single Mo adatom on Cu(100) with Zr in a quarter of its top layer by r²SCAN+rVV10 (remark: this method missed its lab check on metal adatoms; the adatom is metastable, as it's lower once it enters or rearranges the surface; functionals disagree on its spin; the added element's arrangement is assumed) => adatom adsorption energy E$_{ads}$ (gas-phase atom as zero, negative if bound) -3.251 eV